Calculated properties

## amorphous Al2O3 with 7.2 OH per 100 Å² of surface, reaction GeCl4 → GeCl3* + Cl* (with one of the surface's OH pulled off it and onto the Ge, so that the unit has no bond to the surface), 1.11 nm² cell
rev-vdW-DF2//r²SCAN+rVV10 results
remark: r2SCAN+rVV10 missed its lab check on barriers; a lower path may exist; includes a surface proton's move; one patch of a glass that a learned potential made; the saddle may be that of another motion; the slab has a lower form
surface reaction barrier starting from the adsorbed state: 0.82 eV

## pristine (100) surface of TiN, reaction [C6H5N]H* + InCp → [C6H5N]In* + CpH (InCp = (cyclopentadienyl)indium) at a full inhibitor layer of aniline (bound by aniline → C6H6N* + ½ H2; 4.5 per nm²), less one molecule per cell,, 1.78 nm² cell
optB88-vdW//r²SCAN+rVV10 results
remark: not checked against measurements; its electronic state is in doubt
surface reaction barrier starting from the adsorbed state: 1.51 eV